First-principles data

formula	symmetry	method	result
CdSnF6	R-3	HSE06	energy of formation -2.53 eV per atom
Ca2AlTaO6	P21/c	HSE06	calculated least direct gap 5.99 eV; density 5.77 g/cm³; energy above competing phases -16 meV/atom
CaCoF5	C2/c	r2SCAN+U	largest atomic moment 3.11 μB; magnetisation 0.00 T; lead of parallel spins over the best other order -30 meV per magnetic atom
Co21Sn2B6	Fm-3m	r2SCAN	density 8.80 g/cm³; energy above competing phases 39 meV/atom; cohesive energy 5.01 eV/atom; states at Fermi level 0.93 per eV per atom
CsCl-type RuSi	Pm-3m	HSEsol	net moment 0.00 μB per atom
Cs2MgF4	I4/mmm	r2SCAN	calculated least direct gap 7.47 eV
Y3Mg3CuSi2	P-62m	r2SCAN	energy of formation -0.56 eV per atom
CsCuZn2Se3	P2221	HSE06	volume 26.1 Å³ per atom
Ba2InTaO6	Fm-3m	an estimate of Eu²⁺'s light (r2SCAN+U ΔSCF and a learned potential's force constants)	estimated Stokes shift of Eu²⁺ 0.17 eV; estimated width of Eu²⁺'s emission band at 300 K 175 meV
Sr3CaN2Cl2	Cm	HSE06	volume 22.0 Å³ per atom
LuMg3	P63/mmc	r2SCAN	calculated band gap 0.00 eV
NaAsTeO6	P312	AFQMC on cohesion (with the RPA's size correction)	cohesive energy by AFQMC 3.97 eV per atom; share of the cohesive energy that comes from correlation 59 %